compound & system & theory & remark & Ga 1s BE shift (initial state only) vs. mean Ga BE of the defect-free film [eV] & Ga 1s binding energy shift without final-state effects, relative to the same atom in the absence of the defect [eV] \\
\hline
low-density a-InGaZnO$_{4}$ (ρ = 4.75 g/cm³) & Ga atom (bonded to 4 O; 3.80 Å from the defect) at an O vacancy (charge +2; the missing O was bonded to 1 In, 1 Ga and 1 Zn; nearest metals Zn at 2.0 Å, In at 2.3 Å, Ga at 2.9 Å, Zn at 3.2 Å and Ga at 3.3 Å) & r2SCAN & not checked against measurements; a learned potential made the glass; without the cell's charged background, about 0.2 eV higher per unit of positive charge; with the core hole its sign may differ & 0.22 & 0.16 \\